DFT results

Al4Sc5Ca3 [P4/mmm] by r²SCAN -> maximum zone-center phonon frequency without the nonanalytic correction 289 cm⁻¹, minimum optical vibrational frequency 52 cm⁻¹, Ca vibrational wavenumber (in phase with its own images) 94 cm⁻¹
CdPd3Ca2 [R-3m] by r²SCAN -> volume per atom 20.0 Å^3/atom